Simulation summary

Q: What does HSE06 hybrid DFT give for a substitutional Ge impurity at the Al site adjacent to a substitutional Si impurity at the Al site (GeAl–SiAl) in sapphire (alumina) (spin-1/2 center with charge -1 and roughly C3 symmetry) (remark: this charge is never the stable one)?
A: The net spin on all the Al atoms is 0.08 electrons, the net spin on all the Ge atoms is 0.56 electrons, the net spin on all the O atoms is 0.36 electrons and the net spin on all the Si atoms is 0.00 electrons.

Q: What does HSE06 hybrid DFT give for a substitutional N impurity at the O site adjacent to a substitutional Zr impurity at the Hf site (NO–ZrHf) in monoclinic hafnium oxide [#14] (charge 0, spin 1/2, on the O site with 3 Hf at a mean 2.08 Å, about C1 symmetry, nucleus: Hf with 6 O at 2.06 to 2.26 Å and 1 N at 2.11 Å, 2.11 Å from the atom with the most spin) (remark: this charge is never the stable one)?
A: The net spin on the atom (in its Voronoi cell) is 0.006 electrons and the net s spin on the atom (in its PAW sphere) is -0.001 electrons.

Task: estimate the rev-vdW-DF2//r2SCAN+rVV10 result for the etch step (*O)3Si(OH) + HF(g) + NH3(g) → (*O)3SiF + H2O(g) + NH3(g) (HF replacing OH, with NH3 as the proton's relay) on OH-terminated α-cristobalite SiO2(101) (4.9 single silanols/nm²) (1.63 nm² surface cell) (remark: not checked against measurements).
Answer: reaction energy (from the separated reactants to the separated products) -0.30 eV, reaction energy (from the separated reactants to the adsorbed products, before desorption) -1.29 eV and desorption energy of both gaseous products 0.99 eV

Task: estimate the r2SCAN meta-GGA result for polar orthorhombic HfO2 (space group 29) with cation-site Gd at 6.25% and compensating O vacancies on 1.56% of the O sublattice (film orientation (001), +1% biaxial strain, single quasi-random Hf30Gd2O63 supercell, lowest unconstrained path located for switching 32 formula units) (remark: not checked against measurements; the path passes a structure below both polar states).
Answer: switching barrier 16.0 meV per formula unit

Q: What does PBEsol on HSE06 geometries give for a substitutional O impurity at the N site adjacent to the H interstitial (O(N)–H(i)) in h-boron nitride (at the measured lattice, charge +1, spin 1/2, about Cs symmetry, nucleus: N with 3 B at 1.46 Å, 1.81 Å from the atom with the most spin)?
A: The isotropic ¹⁴N hyperfine coupling a is 17.0 MHz, the axial ¹⁴N hyperfine coupling b (A∥ = a + 2b) is 7.89 MHz, the quadrupole coupling eQVzz/h of ¹⁴N is 1.03 MHz and the net spin on the atom (in its Voronoi cell) is 0.146 electrons.

Task: estimate the r2SCAN meta-GGA result for a •In≡P2O dangling bond with an added H, near the Al2O3/InP(001) interface with In termination (0.3 Å into InP from its cation-terminated (001) underside, which forms interface 2 with Al2O3) (remark: one site in one model; shallow levels aren't counted; a lower structure may be missing; a form with H as a separate proton is probably lower).
Answer: stable charge across the gap of InP 0.00 e

Q: What does r2SCAN+rVV10 give for polar orthorhombic (Pca21) ZrO2 with Sc on 12.5% of the cation sites and compensating vacancies on 3.12% of the O sites (clamped to the polar phase's (001) plane at 0% biaxial strain, in its own lowest orientation, one quasi-random Zr28Sc4O62 cell)?
A: The effective coordination number of Sc is 6.2, the mean bond length of Sc is 2.136 Å, the effective coordination number of Zr is 6.6, the mean bond length of Zr is 2.139 Å, the effective coordination number of O is 3.4 and the mean bond length of O is 2.140 Å.

Task: estimate the TASK result for interstitial oxygen near the interface between amorphous Al2O3 and the underlying amorphous InGaZn4O7 (site in a-InGaZn4O7 at 6.4 Å from interface no. 2, coordinated by 3 In in the 0 state and by 3 In in the -2 state) (remark: one site in one model; shallow levels aren't counted; includes a wider rearrangement of the stack; the defect moves or rebonds away from this site; its depth differs with its charge).
Answer: stable charge with the Fermi level at the VBM of amorphous InGaZn4O7 0.00 e and stable charge with the Fermi level at the CBM of amorphous InGaZn4O7 -2 e

Q: What does rev-vdW-DF2 give for the band of the antisymmetric N-H stretch of NH2 bonded to Hf and Si (one mode per cell) at the reacting site after the step N-H* + Hf(NEtMe)4 → N-Hf(NEtMe)3* + HNEtMe on (2×1)-reconstructed Si(100) surface with each dimer capped by one NH2 and one H and all NH2 on the same side of the row (cell area 1.2 nm²) (remark: not checked against measurements; the product may have lower forms)?
A: The infrared intensity (per cell, field normal to the surface) is 0.1 km/mol.

Task: estimate the PW6B95-D3(BJ)//ωB97X-D3(BJ) result for TiH3I + H2 → TiH4 + HI (gas-phase protonolysis) (remark: the same calculation in ωB97M-V missed its lab check on transition metals' reaction enthalpies).
Answer: reaction enthalpy at 298 K 189.0 kJ/mol

Task: estimate the HSE06 hybrid DFT result for a substitutional Fe impurity at the Ga site adjacent to a substitutional Li impurity at the Ga site (FeGa–LiGa) in beta-gallium oxide [#12] (charge -2, spin 5/2, on the Ga site with 6 O at a mean 2.00 Å and the Ga site with 6 O at a mean 2.00 Å, about C1 symmetry, nucleus: Fe with 6 O at 1.86 to 2.24 Å, part of the defect and with the most spin) (remark: transition-metal guests' couplings missed their lab check; the orbital term is left out, and may be large).
Answer: isotropic ⁵⁷Fe hyperfine coupling a -20.7 MHz and axial ⁵⁷Fe hyperfine coupling b (A∥ = a + 2b) 0.11 MHz

Q: What does optB86b-vdW on r2SCAN geometries give for vacancy-assisted Rh migration in ruthenium monosilicide [#221] (at a Si lattice site with a paired Si vacancy, rich limits bounded by the pure elements or by spontaneously forming vacancies, no competing compounds included) (remark: the same calculation in r2SCAN missed its lab check; an upper bound; diffusion in real samples may be far faster)?
A: The activation energy of diffusion with equilibrium vacancies (Ru-rich) is 1.92 eV and the activation energy of diffusion with equilibrium vacancies (Si-rich) is 2.52 eV.

Q: What does r2SCAN+rVV10 give for the reaction F* + H* → HF(g) (recombinative desorption) at two bonded surface atoms (Ge-F and Sn-H) on otherwise H-covered Ge(110) (1.36 nm² cell) (remark: not checked against measurements)?
A: The reaction energy (to the separated products) is 1.37 eV, the reaction energy (to the adsorbed products, before desorption) is 1.04 eV and the desorption energy of the gaseous product is 0.33 eV.

Q: What does r2SCAN+rVV10 give for the clean p(2×2)-reconstructed Ge(100) surface with asymmetric (buckled) dimers after uptake of 12.5 I atoms/nm² (1.28 nm² surface cell) (remark: a lower structure may exist; a rebuilt layer, which a real surface needn't reach; from a provisional projection)?
A: The mean ICOHP of the intact back bonds to Ge before the modification (surface Ge bonded to 1 I of the added atoms) is -4.72 eV and the mean ICOHP of the intact back bonds to Ge after the modification (surface Ge bonded to 1 I of the added atoms) is -4.92 eV.

Task: estimate the transition-state theory on HSE06-D3(BJ)//r2SCAN+rVV10 result for the reaction N-GaCl2* + NH3 → N-GaCl(NH2)* + HCl (co-reactant's ligand exchange; following N-H* + GaCl3 → N-GaCl2* + HCl; the grafted Ga is bonded to one N and one NH2 of the surface) on GaN(10-10), with one NH2 on each top Ga and one H on each top N (0.99 nm² cell) (remark: r2SCAN+rVV10 missed its lab check on barriers; a higher saddle may lie on the way; the products lie above the transition state).
Answer: log10 of the rate constant of crossing the barrier in s⁻¹ (from the adsorbed state, 300 °C) 4.0 and log10 of the rate constant of crossing the barrier in s⁻¹ (from the adsorbed state, 400 °C) 5.1

Q: What does r2SCAN+rVV10 give for a single Cu adatom on Pt(100)?
A: The distance to the nearest Pt atom (at its lowest site) is 2.50 Å, the height above the clean surface's outermost atom (at its lowest site) is 1.49 Å, the Bader charge (at its lowest site) is 0.36 e and the magnitude of its Hirshfeld spin moment (at its lowest site) is 0.00 μB.

Q: What does CCSD(T)//ωB97X-D3(BJ) give for the gas-phase dissociation AlMe2(dmp) → AlMe(dmp) + CH3 (dmp: 3-dimethylaminopropyl) (remark: not checked against measurements)?
A: The bond dissociation energy at 0 K is 3.65 eV.

Q: What does r2SCAN meta-GGA give for diffusion of gallium in bulk ruthenium (remark: this method missed its lab check)?
A: The energy of the substitutional Ga above the most stable state of Ga there is 0.00 eV and the energy of the pair of substitutional Ga and a vacancy on Ru sites above the most stable state of Ga there is 2.50 eV.

Task: estimate the HSE06 on r2SCAN geometries result for an O atom (bonded to 2 Ga and 1 Zn; 3.06 Å from the defect) at an O vacancy (charge +2; the missing O was bonded to 1 In, 2 Ga and 1 Zn; nearest metals In at 2.4 Å, Ga at 2.5 Å, Zn at 2.7 Å, Ga at 2.8 Å and Zn at 3.2 Å) in amorphous In-Ga-Zn-O (In:Ga:Zn = 1:4:1) (remark: such values missed their lab check; a learned potential made the glass; includes a lasting rearrangement of the glass).
Answer: quadrupole coupling C_Q of ¹⁷O 5.48 MHz

Task: estimate the optB88-vdW//rev-vdW-DF2 result for Ir(Me-amd)(CO)2 adsorbed on Ir(111) precovered with 23.0 B per nm² (1.61 nm² cell, Me-amd: N,N'-dimethylacetamidinate) (remark: the same calculation in rev-vdW-DF2 missed its lab check on clean surfaces; the layer has a lower arrangement that the search missed; the search may have missed a lower arrangement of the layer).
Answer: adsorption energy (negative if bound) -3.19 eV

Task: estimate the r2SCAN meta-GGA result for interstitial H paired with interstitial O in niobium [#229] (108-site supercell, pair separation 3.74 Å, 1 common host neighbor, H coordinated by 4 Nb and O by 6 Nb).
Answer: change in the relaxation volume on pairing -0.1 Å³, largest displacement of a host atom 0.41 Å, Bader charge of H -0.68 e, shortest H-Nb distance 1.90 Å, Bader charge of O -1.38 e and shortest O-Nb distance 2.06 Å

Task: estimate the r2SCAN on HSE06 geometries result for a substitutional N impurity at the O site adjacent to a substitutional Si impurity at the La site (NO–SiLa) in hexagonal lanthanum oxide (charge +3, spin 1/2, on the O site with 4 La at a mean 2.39 Å, about C1 symmetry, nucleus: La with 7 O at 2.30 to 2.86 Å, 3.63 Å from the atom with the most spin).
Answer: net spin on the atom (in its Voronoi cell) 0.004 electrons

Q: What does PBEsol on r2SCAN geometries give for vacancy-assisted Mg migration in molybdenum mononitride [#62] (on the Mo site, paired with a V_Mo, axes b < c < a) (remark: not checked against measurements; the perfect host can distort, which makes this less sure; a structure wasn't relaxed in its final electronic state)?
A: The solute-vacancy binding energy (positive if they attract) is 0.29 eV.

Q: What does r2SCAN with HSE06 band edges give for a substitutional Pt impurity at the Si site (PtSi) in zircon-type ZrSiO4?
A: The highest stable charge is 2 e and the lowest stable charge is -4 e.